Compound  Symmetry  System  Method  Result
SrMg2N2  P-3m1  -1.6% uniaxial strain along [11-20]  DFT (PBEsol)  softest optical mode frequency at q = 0 (negative if unstable) 132.2 cm-1; average κ_L at 300 K 9.938 W/(m·K); κ_lat ⊥ c at 300 K 11.38 W/(m·K); κ_L along the c axis at 300 K 7.058 W/(m·K); isotopically pure lattice thermal conductivity κ_pure at 300 K, averaged over x, y and z 10.09 W/(m·K)
hafnium molybdenum silicide HfMoSi  P3m1  -  PET-MAD-S 1.6 (machine-learned potential)  softest optical mode frequency at q = 0 (negative if unstable) 123.0 cm-1